Calculated properties

r2SCAN+rVV10 run on FSG (SiOF) with 7 at.% F (modeled as Si36F8O68), one He atom, in the transition state at the diffusion bottleneck of one model cell, within a ring of 9 silicon and 9 oxygen atoms, centred 1.73 Å from the nearest atom of the undistorted glass, with a closest contact of 2.23 Å between He and F (remark: the glass is a bond-switching model) finished: rigid-host harmonic ω_max of the guest = 410 cm-1, 2nd largest harmonic wavenumber of the guest species with the host immobilized = 250 cm-1
r2SCAN+rVV10 run on amorphous Si4O5N2, one HCl molecule, at one cell's lowest site, centred 2.81 Å from the nearest atom of the undisturbed glass, closest contact H to O 1.69 Å, at rest (remark: a learned potential made the glass; for the intact gas, which may also react with the glass) finished: rigid-host harmonic ω_max of the guest = 2550 cm-1, 2nd largest harmonic wavenumber of the guest species with the host immobilized = 580 cm-1, 3rd highest harmonic eigenfrequency of the guest with the glass immobilised = 430 cm-1, 4th highest harmonic frequency of the guest (host atoms fixed) = 170 cm-1, 5th highest harmonic frequency of the guest (host atoms fixed) = 120 cm-1, 6th highest harmonic frequency of the guest (host atoms fixed) = 80 cm-1